Calculated properties

crystal	functional	result
Rh/Ni2/Co1/Re1/Au1/Ag1 at +1.5% strain	spin-polarised PBEsol	surface work function 4.86 eV; ideal work of separation of the cap layer 6.76 J/m^2
Ru/Co3/Ru2/Pt2/Pd1	spin-polarised PBEsol	surface work function 5.44 eV; ideal work of separation of the cap layer 5.40 J/m^2
Ru/Co3/Rh1/Ag2 stack	spin-polarised PBEsol	surface work function 4.80 eV; ideal work of separation of the cap layer 5.34 J/m^2
Ag(100)|NiO|NiO|MnO	VASP (PBE+U)	surface work function 2.88 eV; ordering energy E_order 56.0 meV; work per unit area to separate the interface into two free surfaces 0.461 J/m^2
MgO/NiO/MgO/Pd(100) at −1.2% strain	VASP (PBE+U)	surface work function 3.51 eV; ordering energy E_order 79.3 meV; film stress–thickness product -25.6 N/m; work per unit area to separate the interface into two free surfaces 0.670 J/m^2
NiO film on MgO/Ag(100)	our DFT code (r2SCAN)	surface work function 3.87 eV; ordering energy E_order 107 meV; film stress–thickness product 4.34 N/m; work per unit area to separate the interface into two free surfaces 0.601 J/m^2
Os/Co2/Re1/Cu2 stack under −0.8% strain	Quantum ESPRESSO (ultrasoft)	surface work function 4.41 eV; ideal work of separation of the cap layer 5.93 J/m^2
Cu (substrate)/Co1/Ni3/Co1/Rh1/Pd1/Zn1 heterostructure strained by +2%	Quantum ESPRESSO (ultrasoft)	surface work function 4.49 eV